Relaxed structures from a DFT study of these cases:
- an O vacancy with added 2 H near the interface of HfO2 on GaN(0001)
- an O vacancy near the interface of HfO2 on GaN(0001)

They can include metastable forms and reference structures, such as a clean host or a free molecule. Learned potentials proposed many of the starting structures, and made any amorphous part.

A periodic cell (Ga75H6Hf36N75O72, charge +2), relaxed in r2SCAN:
264
Lattice="11.4785 0 0 -0.4415 11.47 0 0.3635 -0.1144 23.3649" pbc="T T T"
N 10.294 7.936 0.03
N 1.016 10.343 0.03
N 6.761 0.497 0.068
N 5.818 3.527 0.098
N 2.592 4.138 0.075
N 11.068 4.811 0.128
N 0.662 1.849 0.178
N 9.008 2.712 0.176
N 4.892 6.529 0.233
N 7.026 8.723 0.195
N 4.175 9.447 0.188
N 9.389 11.05 0.234
N 8.054 5.719 0.279
N 1.866 7.114 0.267
N 3.711 1.112 0.358
Ga 8.864 9.175 0.638
Ga 4.419 4.7 0.743
Ga 0.566 8.511 0.704
Ga 2.83 10.717 0.739
Ga 8.525 0.944 0.795
Ga 5.45 1.754 0.845
Ga 7.578 3.89 0.837
Ga 9.884 6.179 0.803
Ga 5.864 10.157 0.837
Ga 0.165 0.11 0.868
Ga 10.772 3.062 0.9
Ga 1.286 5.348 0.91
Ga 2.332 2.354 0.96
Ga 6.681 6.958 0.974
Ga 3.575 7.75 0.979
N 8.5 0.86 2.747
N 4.469 4.679 2.745
N 0.532 8.504 2.699
N 8.917 9.246 2.667
N 2.753 10.777 2.731
N 0.105 0.072 2.791
N 5.42 1.645 2.787
N 10.708 3.115 2.84
N 7.602 3.917 2.788
N 1.385 5.413 2.834
N 9.812 6.195 2.764
N 5.847 10.079 2.789
N 2.317 2.374 2.867
N 6.704 6.959 2.871
N 3.601 7.742 2.883
Ga 6.744 0.373 3.426
Ga 3.656 1.077 3.41
Ga 8.926 2.63 3.429
Ga 5.822 3.435 3.415
Ga 8.057 5.691 3.446
Ga 4.921 6.441 3.445
Ga 1.812 7.219 3.422
Ga 10.24 7.998 3.359
Ga 7.169 8.78 3.394
Ga 4.082 9.54 3.424
Ga 0.998 10.259 3.394
Ga 9.357 11.014 3.373
Ga 0.54 1.847 3.468
Ga 2.737 4.17 3.458
Ga 11.103 4.91 3.458
N 10.229 7.978 5.334
N 9.351 11.027 5.345
N 6.729 0.339 5.375
N 3.635 1.08 5.363
N 0.524 1.849 5.404
N 8.917 2.621 5.387
N 5.831 3.403 5.371
N 2.727 4.155 5.402
N 11.105 4.909 5.402
N 8.035 5.688 5.397
N 4.931 6.45 5.389
N 1.826 7.201 5.378
N 7.152 8.757 5.356
N 4.071 9.511 5.377
N 0.976 10.258 5.36
Ga 11.557 0.057 5.99
Ga 8.487 0.839 6.021
Ga 5.399 1.606 5.983
Ga 2.302 2.351 5.99
Ga 10.677 3.127 6.039
Ga 7.601 3.899 6.02
Ga 4.5 4.667 6.001
Ga 1.385 5.42 6.029
Ga 9.803 6.202 6.022
Ga 6.7 6.979 5.995
Ga 3.596 7.727 5.99
Ga 0.504 8.475 5.994
Ga 8.913 9.247 5.999
Ga 5.834 10.024 6.004
Ga 2.743 10.77 6
N 11.549 0.054 7.95
N 5.401 1.587 7.935
N 2.298 2.334 7.939
N 4.498 4.656 7.942
N 8.477 0.836 7.995
N 10.682 3.114 7.999
N 7.607 3.895 7.987
N 1.371 5.392 7.994
N 9.797 6.182 7.979
N 6.678 6.989 7.959
N 3.577 7.715 7.954
N 0.492 8.451 7.953
N 8.901 9.239 7.966
N 5.818 10.018 7.967
N 2.739 10.757 7.962
Ga 3.641 1.081 8.547
Ga 5.819 3.373 8.539
Ga 2.733 4.12 8.53
Ga 0.956 10.235 8.522
Ga 6.705 0.318 8.603
Ga 0.533 1.837 8.595
Ga 8.012 5.72 8.56
Ga 4.908 6.448 8.559
Ga 1.818 7.182 8.583
Ga 10.205 7.961 8.628
Ga 7.138 8.766 8.628
Ga 4.068 9.477 8.595
Ga 9.35 11.011 8.594
Ga 8.937 2.615 8.652
Ga 11.075 4.885 8.683
N 3.686 1.064 10.507
N 5.808 3.373 10.484
N 2.75 4.08 10.476
N 7.971 5.763 10.503
N 4.863 6.441 10.515
N 0.955 10.199 10.47
N 6.711 0.315 10.594
N 0.582 1.793 10.553
N 1.785 7.138 10.565
N 10.179 7.961 10.594
N 7.12 8.804 10.605
N 4.064 9.458 10.579
N 9.355 11.02 10.576
N 8.918 2.624 10.66
N 11.046 4.859 10.678
Ga 11.592 0.016 11.043
Ga 7.571 3.967 10.985
Ga 2.717 10.748 11.015
Ga 8.478 0.818 11.115
Ga 2.347 2.305 11.079
Ga 4.49 4.643 11.075
Ga 1.391 5.292 11.066
Ga 6.623 7.022 11.111
Ga 0.471 8.454 11.11
Ga 5.416 1.619 11.168
Ga 3.532 7.687 11.18
Ga 9.712 6.183 11.274
Ga 8.888 9.238 11.316
Ga 5.787 10.043 11.3
Ga 10.743 3.032 11.586
O 7.256 4.252 12.808
O 2.492 10.958 12.816
O 1.77 5.086 12.919
O 6.116 7.195 12.912
H 8.932 9.419 12.881
O 2.533 2.298 13.022
O 4.512 4.575 12.972
O 0.562 8.482 13.01
O 11.166 11.262 13.045
O 5.537 1.651 13.085
O 9.342 6.292 13.084
O 3.202 7.816 13.07
O 8.315 0.738 13.214
O 5.564 10.228 13.211
H 10.361 10.746 13.243
H 9.202 0.88 13.611
Hf 1.372 6.828 13.895
Hf 7.335 2.645 13.971
Hf 6.135 5.523 14.028
Hf 3.926 0.714 14.117
Hf 0.538 1.762 14.067
Hf 3.056 3.947 14.152
Hf 4.814 8.453 14.202
Hf 1.364 9.928 14.329
O 8.943 3.712 14.812
O 1.934 0.543 14.922
O 11.38 5.784 14.912
O 4.699 6.514 14.908
O 6.728 8.856 14.942
Hf 6.841 10.931 14.939
Hf 9.345 5.859 14.958
O 3.323 10.183 14.994
O 6.079 3.611 15.132
O 10.454 1.444 15.205
O 1.301 3.163 15.244
O 2.449 5.587 15.323
O 3.808 2.416 15.545
O 7.362 6.148 15.538
O 1.53 8.065 15.468
O 5.433 0.412 15.566
O 7.655 1.482 15.691
O -0.107 9.958 15.677
O 8.599 10.443 15.786
O 9.61 7.665 16.143
O 4.345 8.44 16.294
Hf 0.809 4.786 16.479
Hf 7.835 8.551 16.573
Hf 10.252 11.382 16.628
Hf 9.145 2.82 16.678
Hf 3.641 6.641 16.669
Hf 5.72 2.168 16.793
Hf 4.205 10.398 16.939
O 9.133 4.974 17.026
O 6.312 10.191 16.962
Hf 0.017 8.361 17.119
O 4.94 5.228 17.157
Hf 2.416 2.072 17.257
O 0.708 1.065 17.411
O 11.085 3.522 17.432
O 7.309 3.203 17.504
O 2.428 4.268 17.523
Hf 7.012 5.277 17.613
O 0.254 6.307 17.631
O 3.4 0.352 17.758
O 9.678 1.2 17.91
O 6.959 7.328 17.94
O 1.738 8.775 18.013
O 10.601 9.966 18.087
O 5.911 0.671 18.253
O 4.293 2.665 18.305
O 8.177 9.423 18.594
O 3.421 6.656 18.721
Hf 10.172 5.398 18.801
O 4.467 9.582 18.769
Hf 3.874 4.659 19.041
Hf 11.296 2.053 19.12
Hf 6.405 10.412 19.115
O 1.805 2.41 19.247
O 10.097 7.47 19.182
O 5.921 4.647 19.269
O 8.228 5.586 19.261
O 9.947 3.536 19.605
Hf 2.861 8.574 19.6
Hf 4.326 0.932 19.732
Hf 7.938 7.538 19.806
Hf 9.67 10.259 19.871
O 8.363 0.002 20.318
O 11.33 0.395 20.316
O 2.589 10.488 20.346
O 6.441 8.831 20.43
O 2.027 4.737 20.538
O 5.319 11.331 20.7
O 5.533 2.328 20.778
O 1.445 7.405 20.8
O -0.044 9.567 20.836
O 10.277 5.689 21.03
O 4.351 4.902 21.129
O 9.094 8.714 21.098
O 11.492 2.725 21.238
Hf 6.288 4.358 21.194
Hf 10.921 7.633 21.235
O 3.997 7.711 21.165
O 2.876 1.352 21.262
O 7.98 3.14 21.27
O 6.92 6.427 21.329
Hf 7.129 1.181 21.433
Hf 1.099 11.104 21.416
Hf 1.897 3.059 21.61
Hf 9.909 3.799 21.684
Hf 2.828 6.207 21.742
Hf 5.763 8.026 22.12
H 9.758 11.03 22.583
H 4.006 1.096 22.71
H 8.264 5.843 22.658

A periodic cell (Ga75H6Hf36N75O72, charge +1, net moment 1 μB), relaxed in r2SCAN:
264
Lattice="11.4785 0 0 -0.4415 11.47 0 0.3635 -0.1144 23.3649" pbc="T T T"
N 6.721 0.421 0.074
N 8.957 2.603 0.055
N 5.784 3.372 0.063
N 2.575 3.978 0.11
N 10.987 4.724 0.124
N 4.901 6.377 0.105
N 1.837 7.02 0.142
N 10.255 7.871 0.082
N 1.002 10.247 0.106
N 0.579 1.594 0.162
N 7.009 8.636 0.196
N 4.169 9.341 0.2
N 8.019 5.635 0.255
N 9.335 10.928 0.315
N 3.677 0.973 0.369
Ga 4.383 4.565 0.727
Ga 0.556 8.427 0.709
Ga 8.825 9.08 0.725
Ga 8.488 0.846 0.775
Ga 10.738 2.914 0.809
Ga 7.554 3.787 0.775
Ga 1.262 5.257 0.809
Ga 9.843 6.105 0.818
Ga 5.847 10.081 0.842
Ga 2.805 10.591 0.771
Ga 5.4 1.624 0.877
Ga 2.252 2.194 0.9
Ga 6.644 6.858 0.942
Ga 3.561 7.601 0.893
Ga -0.334 11.392 0.979
N 8.473 0.764 2.741
N 7.581 3.814 2.744
N 4.45 4.572 2.719
N 0.517 8.392 2.705
N 8.888 9.137 2.72
N 5.386 1.542 2.805
N 2.273 2.257 2.828
N 10.681 3.003 2.776
N 1.361 5.314 2.762
N 9.783 6.1 2.771
N 6.671 6.854 2.843
N 3.583 7.618 2.815
N 5.83 9.976 2.792
N 2.734 10.665 2.756
N -0.37 11.417 2.873
Ga 6.721 0.274 3.43
Ga 3.614 0.979 3.411
Ga 8.908 2.534 3.409
Ga 5.806 3.335 3.401
Ga 2.702 4.057 3.41
Ga 11.087 4.799 3.414
Ga 8.027 5.585 3.43
Ga 4.894 6.332 3.43
Ga 1.799 7.103 3.401
Ga 10.227 7.892 3.382
Ga 7.135 8.665 3.409
Ga 4.061 9.418 3.406
Ga 0.984 10.141 3.426
Ga 9.313 10.916 3.411
Ga 0.507 1.75 3.462
N 6.71 0.242 5.373
N 3.606 0.992 5.36
N 0.5 1.762 5.397
N 8.905 2.528 5.37
N 5.815 3.311 5.356
N 2.709 4.063 5.368
N 11.093 4.815 5.375
N 8.017 5.589 5.383
N 4.914 6.352 5.376
N 1.814 7.109 5.363
N 10.218 7.883 5.353
N 7.133 8.647 5.365
N 4.049 9.406 5.361
N 0.955 10.163 5.379
N 9.327 10.932 5.366
Ga 11.538 -0.027 6.004
Ga 8.469 0.747 6.028
Ga 5.376 1.513 5.974
Ga 2.273 2.265 5.992
Ga 10.663 3.039 6.041
Ga 7.588 3.799 6.011
Ga 4.48 4.568 5.996
Ga 1.375 5.328 6.015
Ga 9.786 6.101 6.017
Ga 6.684 6.868 6.006
Ga 3.582 7.628 5.995
Ga 0.497 8.384 6.012
Ga 8.895 9.153 6.013
Ga 5.812 9.924 5.996
Ga 2.724 10.678 5.998
N 5.384 1.498 7.915
N 2.269 2.265 7.936
N 4.493 4.565 7.943
N 5.801 9.919 7.946
N 2.718 10.683 7.947
N 11.536 -0.007 7.958
N 8.472 0.739 7.987
N 10.675 3.044 8.004
N 7.605 3.791 7.97
N 1.371 5.327 7.986
N 9.78 6.097 7.986
N 6.675 6.873 7.974
N 3.574 7.628 7.959
N 0.487 8.388 7.97
N 8.891 9.159 7.972
Ga 3.616 1.01 8.546
Ga 5.824 3.27 8.541
Ga 2.722 4.04 8.542
Ga 6.692 0.224 8.586
Ga 0.518 1.765 8.644
Ga 8.004 5.59 8.582
Ga 4.896 6.355 8.578
Ga 1.81 7.118 8.599
Ga 10.197 7.887 8.623
Ga 7.124 8.671 8.616
Ga 4.042 9.414 8.586
Ga 0.939 10.19 8.559
Ga 9.354 10.931 8.632
Ga 8.932 2.511 8.652
Ga 11.085 4.816 8.671
N 6.699 0.205 10.537
N 3.647 1.022 10.474
N 5.836 3.257 10.473
N 2.752 4.032 10.479
N 4.024 9.419 10.546
N 0.933 10.197 10.497
N 0.557 1.766 10.611
N 8.944 2.492 10.633
N 7.978 5.596 10.554
N 4.859 6.356 10.56
N 1.785 7.118 10.586
N 10.178 7.897 10.593
N 7.104 8.688 10.573
N 9.372 10.929 10.6
N 11.081 4.838 10.683
Ga 8.449 0.681 11.146
Ga 7.58 3.77 11.08
Ga 4.515 4.515 11.073
Ga 1.439 5.269 11.108
Ga 6.634 6.905 11.076
Ga 0.464 8.455 11.109
Ga 2.702 10.728 11.066
Ga 11.573 -0.015 11.237
Ga 5.399 1.495 11.174
Ga 2.352 2.269 11.156
Ga 9.729 6.124 11.199
Ga 3.543 7.664 11.176
Ga 8.867 9.177 11.321
Ga 5.76 9.948 11.258
Ga 10.728 3.024 11.526
O 4.787 4.2 12.913
O 2.039 5.272 12.911
H 8.822 9.216 12.878
O 2.489 11.032 12.853
O 5.387 1.266 12.984
O 7.586 3.714 12.963
O 6.524 6.928 12.973
H 8.302 6.852 13
O 0.598 8.625 12.994
O 0.294 0.062 13.132
O 8.283 0.559 13.096
O 2.57 2.41 13.06
O 9.183 6.419 13.09
O 3.372 7.873 13.071
O 5.614 9.91 13.129
Hf 0.577 1.935 13.92
Hf 8.823 2.34 13.889
Hf 1.523 7.045 13.864
Hf 6.323 5.108 13.994
Hf 3.891 0.839 14.151
Hf 3.237 4.264 14.243
Hf 5.127 8.066 14.171
Hf 1.216 10.21 14.313
O 11.376 5.947 14.62
O 4.68 6.054 14.562
Hf 6.836 11.08 14.638
O 6.816 9 14.982
O 1.858 0.832 15.105
O 1.438 3.387 15.174
O 8.808 4.033 15.18
Hf 9.449 6.279 15.194
O 3.049 10.449 15.169
O 10.404 1.911 15.385
H 7.835 4.028 15.447
O 2.394 5.86 15.383
O 7.708 1.638 15.495
O 4.004 2.568 15.454
O 7.459 6.3 15.533
O 1.468 8.24 15.469
O 5.519 0.379 15.558
O 6.221 4.075 15.724
O -0.128 10.129 15.816
O 8.565 10.737 15.863
O 4.304 8.375 16.083
Hf 0.696 4.926 16.305
O 9.694 7.96 16.274
Hf 10.762 0.164 16.647
Hf 5.987 2.192 16.701
Hf 7.816 8.91 16.683
O 10.012 5.241 16.849
Hf 2.995 7.097 16.943
Hf 4.157 10.386 16.854
Hf 2.528 2.219 17.005
Hf 9.406 3.06 17.077
O 6.225 10.194 17.122
O 4.659 5.792 17.241
Hf 0.064 8.598 17.235
O 2.41 4.338 17.362
Hf 6.668 5.465 17.439
O 0.859 1.202 17.539
O 0.748 6.584 17.472
O 7.548 3.425 17.625
O 11.416 3.596 17.635
O 3.557 0.532 17.696
O 2.087 8.916 17.835
O 6.887 7.505 17.884
O 9.831 1.365 18.089
O 4.452 2.858 18.069
O 10.642 10.221 18.194
O 6.123 0.936 18.346
O 8.188 9.598 18.671
Hf 3.806 4.736 18.804
O 8.466 5.841 18.795
O 4.438 9.823 18.836
Hf 10.44 5.637 18.886
O 3.111 6.737 18.996
O 10.554 7.666 19.096
Hf 11.595 2.251 19.219
Hf 6.365 10.592 19.173
O 2.211 2.675 19.317
O 5.862 4.897 19.253
Hf 4.304 1.201 19.616
O 10.047 3.677 19.588
Hf 7.875 7.601 19.718
Hf 2.883 8.902 19.704
Hf 9.647 10.506 19.948
O 11.419 0.576 20.338
O 8.351 0.179 20.442
O 6.426 8.934 20.447
O 2.35 10.689 20.351
O 1.438 5.098 20.645
O 5.692 0.084 20.732
O 5.536 2.534 20.674
O 1.375 7.876 20.841
O 3.927 4.704 20.969
O 10.121 5.881 21.032
O 9.053 8.729 20.953
O 4.015 7.88 21.107
Hf 6.146 4.431 21.176
O 6.907 6.469 21.176
O 11.167 9.865 21.233
O 2.961 1.476 21.341
O 0.216 2.894 21.266
O 7.925 3.429 21.254
Hf 10.861 7.844 21.294
Hf 7.077 1.354 21.501
Hf 2.172 3.344 21.463
Hf 2.646 6.433 21.458
Hf 1.469 -0.081 21.63
Hf 9.98 3.906 21.654
Hf 5.781 8.033 22.084
H 8.274 5.762 22.63
H 3.999 0.956 22.715
H 9.8 10.818 22.669

A periodic cell (Ga75H6Hf36N75O72, charge +1, net moment 1 μB), relaxed in r2SCAN:
264
Lattice="11.4785 0 0 -0.4415 11.47 0 0.3635 -0.1144 23.3649" pbc="T T T"
N 6.728 0.423 0.074
N 8.96 2.604 0.051
N 5.793 3.373 0.064
N 2.579 3.981 0.109
N 10.991 4.728 0.118
N 4.91 6.378 0.094
N 1.843 7.028 0.139
N 10.261 7.876 0.082
N 1.008 10.251 0.105
N 0.584 1.594 0.154
N 7.014 8.64 0.197
N 4.178 9.345 0.201
N 8.025 5.638 0.253
N 9.34 10.929 0.316
N 3.681 0.975 0.367
Ga 4.39 4.567 0.723
Ga 0.563 8.432 0.712
Ga 8.828 9.082 0.726
Ga 8.493 0.847 0.778
Ga 10.741 2.915 0.802
Ga 7.561 3.789 0.775
Ga 1.268 5.263 0.805
Ga 9.848 6.107 0.819
Ga 5.852 10.082 0.844
Ga 2.812 10.592 0.771
Ga 5.406 1.625 0.876
Ga 2.256 2.197 0.897
Ga 6.646 6.861 0.94
Ga 3.574 7.605 0.888
Ga -0.329 11.393 0.979
N 8.476 0.762 2.744
N 7.585 3.812 2.744
N 4.453 4.57 2.717
N 0.52 8.389 2.705
N 8.891 9.133 2.721
N 5.388 1.539 2.805
N 2.275 2.255 2.826
N 10.685 3.001 2.771
N 1.364 5.313 2.759
N 9.786 6.097 2.769
N 6.674 6.851 2.842
N 3.587 7.615 2.812
N 5.833 9.974 2.794
N 2.736 10.662 2.757
N -0.367 11.414 2.874
Ga 6.722 0.271 3.432
Ga 3.617 0.976 3.41
Ga 8.911 2.533 3.409
Ga 5.809 3.332 3.402
Ga 2.704 4.055 3.408
Ga 11.09 4.796 3.414
Ga 8.029 5.583 3.431
Ga 4.897 6.329 3.432
Ga 1.804 7.099 3.402
Ga 10.23 7.888 3.384
Ga 7.138 8.662 3.412
Ga 4.065 9.414 3.407
Ga 0.987 10.137 3.428
Ga 9.316 10.912 3.413
Ga 0.509 1.748 3.462
N 6.708 0.235 5.375
N 3.605 0.984 5.359
N 0.5 1.756 5.399
N 8.906 2.522 5.37
N 5.815 3.304 5.357
N 2.709 4.057 5.367
N 11.094 4.808 5.374
N 8.017 5.582 5.384
N 4.914 6.346 5.378
N 1.815 7.1 5.364
N 10.218 7.872 5.353
N 7.133 8.64 5.367
N 4.05 9.397 5.363
N 0.955 10.151 5.382
N 9.326 10.922 5.37
Ga 8.466 0.742 6.025
Ga 5.374 1.506 5.976
Ga 2.275 2.26 5.989
Ga 10.662 3.035 6.043
Ga 7.587 3.793 6.014
Ga 4.479 4.562 5.998
Ga 1.374 5.32 6.022
Ga 9.785 6.091 6.024
Ga 6.684 6.86 6.011
Ga 3.582 7.62 6.001
Ga 0.494 8.369 6.015
Ga 8.895 9.138 6.015
Ga 5.812 9.915 6.002
Ga 2.726 10.669 5.997
Ga 11.097 11.434 6.002
N 5.378 1.486 7.918
N 2.271 2.258 7.934
N 4.49 4.557 7.944
N 2.717 10.669 7.947
N 11.533 -0.022 7.96
N 8.464 0.731 7.984
N 10.673 3.035 8.007
N 7.602 3.779 7.972
N 1.367 5.314 7.993
N 9.776 6.08 7.989
N 6.675 6.863 7.977
N 3.571 7.618 7.966
N 0.479 8.363 7.975
N 8.889 9.135 7.974
N 5.8 9.906 7.954
Ga 3.61 0.997 8.547
Ga 5.819 3.261 8.54
Ga 0.939 10.162 8.542
Ga 6.687 0.213 8.588
Ga 0.52 1.759 8.626
Ga 2.722 4.033 8.55
Ga 8.002 5.579 8.597
Ga 4.899 6.347 8.586
Ga 1.81 7.101 8.61
Ga 10.189 7.858 8.649
Ga 7.122 8.657 8.627
Ga 4.039 9.402 8.597
Ga 9.338 10.912 8.608
Ga 8.93 2.502 8.654
Ga 11.079 4.809 8.695
N 6.691 0.195 10.544
N 3.634 1.002 10.476
N 5.826 3.242 10.471
N 2.754 4.02 10.491
N 0.929 10.159 10.485
N 0.565 1.746 10.602
N 8.944 2.478 10.64
N 7.965 5.575 10.556
N 4.867 6.351 10.558
N 1.786 7.098 10.602
N 10.167 7.857 10.618
N 7.105 8.682 10.589
N 4.018 9.41 10.563
N 9.349 10.907 10.575
N 11.076 4.824 10.697
Ga 11.56 -0.036 11.094
Ga 8.44 0.671 11.142
Ga 7.57 3.756 11.076
Ga 4.52 4.516 11.081
Ga 1.434 5.249 11.128
Ga 6.655 6.896 11.105
Ga 0.451 8.42 11.12
Ga 2.689 10.711 11.076
Ga 5.386 1.485 11.162
Ga 2.355 2.261 11.167
Ga 3.55 7.646 11.187
Ga 9.693 6.089 11.323
Ga 8.867 9.141 11.329
Ga 5.758 9.938 11.275
Ga 10.739 3.013 11.527
O 2.341 11.077 12.841
O 4.822 4.237 12.919
O 2.075 5.264 12.935
H 8.888 9.272 12.888
O 5.329 1.248 12.971
O 7.54 3.66 12.958
O 6.39 6.971 12.96
O 0.595 8.606 13.008
O 11.517 -0.049 13.098
O 8.321 0.535 13.113
O 2.58 2.421 13.075
O 9.2 6.206 13.112
O 3.364 7.884 13.085
O 5.59 9.93 13.147
H 10.181 11.107 13.312
Hf 8.798 2.351 13.887
Hf 1.525 7.021 13.868
Hf 0.6 2.069 13.964
Hf 6.404 5.181 13.97
Hf 3.84 0.871 14.142
Hf 5.122 8.086 14.17
Hf 3.328 4.329 14.284
Hf 1.254 10.135 14.36
O 4.699 6.034 14.604
O 11.422 5.96 14.669
Hf 6.834 11.084 14.68
O 1.715 0.756 14.991
Hf 9.424 6.254 15.044
O 6.829 9.007 14.978
O 1.443 3.418 15.194
O 8.758 4.04 15.171
O 3.062 10.486 15.166
O 10.41 1.945 15.382
O 2.413 5.895 15.411
O 7.71 1.64 15.499
O 3.955 2.568 15.481
H 7.775 4.011 15.454
O 1.498 8.256 15.476
O 5.507 0.424 15.551
O 7.444 6.324 15.559
O 6.218 4.08 15.702
O 11.317 10.109 15.784
O 8.6 10.749 15.839
O 4.307 8.417 16.102
O 9.703 7.952 16.225
Hf 0.701 4.968 16.336
Hf 10.81 0.19 16.649
Hf 5.989 2.218 16.702
Hf 7.86 8.897 16.654
O 10.019 5.217 16.823
Hf 4.189 10.433 16.857
Hf 3.011 7.143 16.956
Hf 2.545 2.297 17.107
Hf 9.417 3.094 17.058
O 6.26 10.24 17.083
Hf 0.02 8.594 17.224
O 4.691 5.845 17.262
O 2.441 4.4 17.387
Hf 6.696 5.495 17.427
O 0.892 1.205 17.535
O 0.715 6.603 17.527
O 7.554 3.435 17.614
O 11.46 3.589 17.625
O 3.569 0.564 17.709
O 2.061 8.927 17.849
O 6.91 7.541 17.888
O 9.856 1.383 18.076
O 4.461 2.889 18.097
O 10.662 10.24 18.183
O 6.128 0.947 18.342
O 8.212 9.619 18.655
Hf 3.851 4.794 18.818
O 8.453 5.843 18.779
O 4.457 9.838 18.821
Hf 10.423 5.66 18.855
O 3.127 6.774 19.01
O 10.455 7.695 19.09
Hf 11.581 2.261 19.218
Hf 6.393 10.604 19.155
O 2.195 2.683 19.304
O 5.891 4.912 19.26
Hf 4.331 1.197 19.638
O 10.053 3.704 19.568
Hf 7.919 7.625 19.704
Hf 2.886 8.932 19.7
Hf 9.662 10.518 19.945
O 11.432 0.586 20.341
O 8.371 0.196 20.431
O 6.451 8.949 20.433
O 2.385 10.725 20.361
O 5.721 0.087 20.73
O 5.558 2.541 20.686
O 1.455 5.116 20.657
O 1.371 7.89 20.825
O 3.945 4.729 20.975
O 10.125 5.9 21.021
O 9.059 8.769 20.98
O 4.021 7.918 21.11
Hf 6.164 4.45 21.181
O 6.934 6.489 21.17
O 11.193 9.877 21.22
O 2.975 1.507 21.337
O 0.218 2.911 21.255
O 7.943 3.445 21.254
Hf 10.86 7.861 21.302
Hf 7.1 1.366 21.505
Hf 2.176 3.368 21.463
Hf 2.655 6.462 21.455
Hf 1.481 -0.062 21.633
Hf 9.989 3.929 21.645
Hf 5.802 8.045 22.065
H 8.279 5.769 22.629
H 4.008 0.961 22.714
H 9.802 10.818 22.669
